We ran ωB97X-D3(BJ) on the reactant complex of the gas-phase oxidative addition Ru(tmm)(CO)2 + PH3 → RuH(PH2)(tmm)(CO)2 (singlet; tmm: trimethylenemethane) and found that its length of the P–H bond that is cleaved in the reaction is 1.41 angstrom, its P-H Mayer bond order (bond broken by the reaction) is 0.94, its Ru–P distance (bond formed in the reaction) is 2.28 angstrom, its MBO of the Ru–P bond that forms in the reaction is 0.82, its Ru–H distance (bond formed in the reaction) is 3.18 angstrom and its MBO of the Ru–H bond that forms in the reaction is 0.00.
When the gas-phase oxidative addition Ru(cymene) + PH3 → RuH(cymene)(PH2) (cymene: p-cymene) is calculated with ωB97X-D3(BJ), the P–H bond length (reacting bond, second reactant) is 1.42 angstrom, the second-reactant Mayer bond order for the P–H bond that undergoes reaction is 0.98 and the net atomic charge of P in the second reactant from Hirshfeld analysis is 0.02 e.